Simulation summary

| Formula | Symmetry | Method | Result |
|---|---|---|---|
| BeCdTe2 | Pmn21 | r²SCAN + SOC | valence spin splitting 11 meV; valence spin splitting coefficient α 0.54 eV Å; conduction spin splitting 0.00 meV; conduction spin splitting coefficient α 0.18 eV Å |
| V2ZrNa3Se6 | C2/m | r²SCAN | energy above hull 0.0 meV/atom; cohesive energy 4.13 eV/atom; density 4.68 g/cm³ |